Calculated properties

Wulff shape of antipolar orthorhombic (Pbca) Hf0.5Zr0.5O2, long axis a, with water at a chemical potential of -1.5 eV from a free molecule's energy at 0 K, built from the faces (001), (010), (011), (100), (201), (210), (211) by r2SCAN+rVV10 (remark: not checked against measurements) => percentage of surface area on (210) facets 10 %